formula, space group, case, theory, remark, result
VN (100) [Fm-3m]/BiInO3 (110) [Pna2_1] interface, -, -, r2SCAN+rVV10, -, shortest nearest-neighbor distance across the interface 1.94 angstrom; interface dipole potential 0.275 eV
Ba3TiS5 (001) [I4/mcm]/Cu3TaTe4 (100) [P-43m] interface, -, -, r2SCAN+rVV10, -, work of separation 0.725 J/m²; shortest nearest-neighbor distance across the interface 2.16 angstrom; interface dipole potential 0.225 eV
Cmcm ScSi(010) on I-42d CuAlSe2(110), -, -, r2SCAN+rVV10, this method failed a lab check: work of separation, work of separation 1.37 J/m²
LiTa3O8 (110) [C2/c]/KI (100) [Fm-3m] stack, -, -, r2SCAN+rVV10 with HSE06 band edges, -, VBM of LiTa3O8 relative to KI -1.56 eV; CBM of LiTa3O8 relative to KI -1.37 eV
SrNi5P2, Immm, compare: mixture, DFT-LDA, -, DFT-LDA atomic volume 12.87 Å³ per atom; LDA formation energy -0.648 eV/atom; largest atomic magnetic moment in the local density approximation 0.00 Bohr magnetons
Ba3V2O8 (0001) [R-3m]/SrBiO3 (011) [P2_1/c] stack, -, -, r2SCAN+rVV10 with HSE06 band edges, -, VBM of Ba3V2O8 relative to SrBiO3 -2.35 eV; CBM of Ba3V2O8 relative to SrBiO3 1.91 eV
Ba5Sb4 (100) [Cmce]/BaTiO3 (100) [P4mm] interface, -, -, r2SCAN+rVV10, -, work of separation 1.22 J/m²; shortest nearest-neighbor distance across the interface 2.57 angstrom; interface dipole potential 0.458 eV
YGa2 (11-20) [P6/mmm]/FePt (100) [P4/mmm] interface, -, -, r2SCAN+rVV10, -, work of separation 3.92 J/m²; shortest nearest-neighbor distance across the interface 2.41 angstrom; Φ(YGa2) − Φ(FePt) -0.336 eV